Calculated properties

NaTl (sodium thallide) (space group P6_3/mmc, no. 194) by r²SCAN => real part of the dielectric function at 633 nm -13, imaginary dielectric function ε2(633 nm) 16
Mn2Pd8Al (space group C2/m, no. 12) by r²SCAN => plasma energy ħω_p 3.70 eV, vF,rms 5.12 ×10⁵ m/s, product of resistivity and mean free path 20.2 ×10⁻¹⁶ Ω m², plasma frequency along the direction where it is lowest 3.21 eV, highest plasma frequency ωp in any direction 4.12 eV, product of bulk resistivity and mean free path (ρ0λ) along the optimal axis 16.7 ×10⁻¹⁶ Ω m²